Computed values

## amorphous In-Ga-Zn oxide (In:Ga:Zn = 4:1:1), O atom (bonded to 3 In and 1 Ga; 2.84 Å from the defect) at interstitial H (charge -1; as H on metal; nearest metals In at 1.7 Å, In at 2.1 Å, In at 3.1 Å, Ga at 3.2 Å and Ga at 3.4 Å)
LAK on r2SCAN geometries results
remark: such values missed their lab check; a learned potential made the glass; usually not the lowest form at this charge
¹⁷O quadrupolar coupling constant C_Q: -2.26 MHz

## amorphous InGaZnO4 (cooled at 270 K/ps), O atom (bonded to 3 In and 1 Zn; 3.87 Å from the defect) at interstitial H (charge -1; as a hydroxyl; nearest metals Ga at 2.4 Å, In at 2.5 Å, Zn at 2.6 Å, In at 2.7 Å and Zn at 2.7 Å)
r2SCAN meta-GGA results
remark: such values missed their lab check; a learned potential made the glass; it may ionize in a larger cell; metals trap two of the electrons, and in HSE06 such forms are almost never as stable as charge +1; includes a lasting rearrangement of the glass
¹⁷O quadrupolar coupling constant C_Q: 1.88 MHz
quadrupolar asymmetry: 0.53